Simulation summary

Formula, Symmetry, System, experiment, Theory, Result
HfRh₆Y₅, #71, -, -, r2SCAN meta-GGA, ρ_calc 8.81 g cm⁻³; E_compound − E_competing phases 10 meV/atom; cohesive energy E_c 5.84 eV atom⁻¹; electronic DOS g(E_F) 0.52 per eV per atom
AgPt₄, #166, -, -, r2SCAN meta-GGA, ρ_calc 18.93 g cm⁻³; E_compound − E_competing phases 24 meV/atom; cohesive energy E_c 5.11 eV atom⁻¹; electronic DOS g(E_F) 1.24 per eV per atom
Hg, #166, spin polarization neglected, "Hg (solid, R-3m): density = 14.26 g/cm³ (single crystal, 227 K), cohesive energy = 68 kJ/mol", r2SCAN meta-GGA, ρ_calc 12.34 g cm⁻³; cohesive energy E_c 0.46 eV atom⁻¹; electronic DOS g(E_F) 0.297 per eV per atom
O₄Ru, #15, -, "density = 3.29 g/cm³ (monoclinic, 298 K)", r2SCAN+rVV10, ρ_calc 3.82 g cm⁻³; E_compound − E_competing phases 89 meV/atom; cohesive energy E_c 4.30 eV atom⁻¹
AsBaLi, #187, -, -, r2SCAN meta-GGA, ρ_calc 4.46 g cm⁻³; E_compound − E_competing phases 44 meV/atom; cohesive energy E_c 3.30 eV atom⁻¹
Y7AlCr8Te8O48, P-1, -, -, r2SCAN+U, ρ_calc 5.49 g cm⁻³; E_compound − E_competing phases 35 meV/atom
Ga8GeO14, Pmc21, -, -, r2SCAN meta-GGA, ρ_calc 4.83 g cm⁻³; E_compound − E_competing phases 72 meV/atom; cohesive energy E_c 4.87 eV atom⁻¹
AlLa₂Te, #63, -, -, r2SCAN meta-GGA, ρ_calc 5.53 g cm⁻³; E_compound − E_competing phases 23 meV/atom; cohesive energy E_c 4.56 eV atom⁻¹; electronic DOS g(E_F) 0.41 per eV per atom
InIr₇, #225, -, -, r2SCAN meta-GGA, ρ_calc 20.57 g cm⁻³; E_compound − E_competing phases 62 meV/atom; cohesive energy E_c 6.50 eV atom⁻¹; electronic DOS g(E_F) 0.65 per eV per atom
Cd₇HfSb₁₆, #23, -, -, r2SCAN+rVV10, ρ_calc 6.55 g cm⁻³; E_compound − E_competing phases 119 meV/atom; cohesive energy E_c 2.51 eV atom⁻¹; electronic DOS g(E_F) 0.15 per eV per atom
HfTe₃₁Zr₃₂, #8, -, -, r2SCAN meta-GGA, ρ_calc 7.38 g cm⁻³; E_compound − E_competing phases 72 meV/atom; cohesive energy E_c 4.98 eV atom⁻¹; electronic DOS g(E_F) 0.40 per eV per atom
B₆Hf₂Y, #191, -, -, r2SCAN meta-GGA, ρ_calc 8.92 g cm⁻³; E_compound − E_competing phases 33 meV/atom; cohesive energy E_c 6.90 eV atom⁻¹; electronic DOS g(E_F) 0.16 per eV per atom